First-principles data

B occupying Si sites at the coincidence-lattice interface of tetragonal WSi2(110) against N-terminated TiN(111), one solute per 0.71 nm² of interface, lattice-matched at 4:9 surface cells with a 0.2° twist, mismatch strain of 1.2% and 0.4% taken up by TiN / DFT-r2SCAN (remark: not checked against measurements; an idealized interface, with no sites tried inside the TiN) / free surface segregation energy, bulk WSi2 substitutional site → WSi2 fracture surface (negative when surface-bound): -1.23 eV
S_W substitutional defect at the coincidence-site interface of tetragonal-phase WSi2(110) and Ta-terminated WC-structured TaN(0001), one solute per 0.71 nm² of interface, lattice-matched at 4:9 surface cells with a 0.2° twist, mismatch strain of 3.1% and 2.3% taken up by TaN / DFT-r2SCAN (remark: not checked against measurements; an idealized interface, with no sites tried inside the TaN; the host has moments that may be an artifact; the conductor would break within itself first) / FS segregation energy on the TaN side of the fracture with respect to substitutional solute in bulk WSi2 (negative favors segregation): -8.37 eV
S substituting for Si at the coincidence interface of tetragonal WSi2(110) with Si-terminated 3C-SiC(111), one solute per 0.71 nm² of interface, lattice-matched at 4:9 surface cells with a 0.2° twist, mismatch strain of -1.7% and -2.5% taken up by SiC / DFT-r2SCAN (remark: not checked against measurements; an idealized interface, with no sites tried inside the SiC) / free surface segregation energy, bulk WSi2 substitutional site → WSi2 fracture surface (negative when surface-bound): -3.14 eV